First-principles data

GeSiS3 (P21/c), at 300 K / r²SCAN+rVV10 / a-axis κ$_{ph}$ within one 100 nm crystallite 0.77 W/m-K / b-axis lattice thermal conductivity of a single 100 nm grain 0.82 W/m-K / single-grain lattice thermal conductivity κ$_{l}$ (c axis, 100 nm grain) 2.5 W/m-K
FeBa$_{3}$S$_{5}$ (Pnma, no. 62), at 300 K / r²SCAN+rVV10 (remark: metallic, and in good metals electrons carry most of the heat; the lattice part leaves out scattering by electrons, so may be too high) / a-axis κ$_{ph}$ within one 100 nm crystallite 0.50 W/m-K / b-axis lattice thermal conductivity of a single 100 nm grain 0.66 W/m-K / single-grain lattice thermal conductivity κ$_{l}$ (c axis, 100 nm grain) 0.47 W/m-K
MgV(CO3)2 (R-3), at 600 K / r²SCAN+U / a-axis κ$_{ph}$ within one 100 nm crystallite 7.2 W/m-K / b-axis lattice thermal conductivity of a single 100 nm grain 7.2 W/m-K / single-grain lattice thermal conductivity κ$_{l}$ (c axis, 100 nm grain) 5.7 W/m-K
Ho(TeO3)Cl (Pnma), at 600 K / r²SCAN / a-axis κ$_{ph}$ within one 100 nm crystallite 0.49 W/m-K / b-axis lattice thermal conductivity of a single 100 nm grain 1.3 W/m-K / single-grain lattice thermal conductivity κ$_{l}$ (c axis, 100 nm grain) 0.90 W/m-K